At the DFT-r2SCAN level, AlN (P6₃mc, No. 186) (wurtzite structure, in shear on (0001) along [1-100], other stresses relaxed) shows a shortest Al–N bond length at peak stress among bonds present in the unstrained crystal of 1.85 Å and a largest separation of initially neighbouring aluminum and nitrogen atoms at the highest stress reached of 1.97 Å.